Simulation summary

## Ga$_{2}$In$_{4}$N$_{3}$As$_{3}$ [#115]
DFT-PBEsol results
formation energy: 0.03 eV/atom

## HgCu5 [Amm2]
BEEF-vdW results
formation energy: 0.16 eV/atom

## MgGe$_{2}$I$_{6}$ [#12]
r2SCAN+rVV10 results
formation energy: -0.87 eV/atom

## NiRh$_{4}$Hf$_{3}$ [#123]
DFT-r2SCAN results
formation energy: -0.78 eV/atom

## HgAg$_{2}$SiSe$_{3}$Te [#8]
rMS-RPBEl results
remark: doubtful: it includes the strain energy of another functional's geometry
formation energy: -0.16 eV/atom

## W$_{3}$Se$_{4}$ [#176]
r2SCAN+SOC results
formation energy: -0.11 eV/atom

## VMo2C2 [R-3m]
DFT-r2SCAN results
formation energy: -0.30 eV/atom

## WCaSrO$_{5}$ [#1]
RPA@r2SCAN results
formation energy: -2.83 eV/atom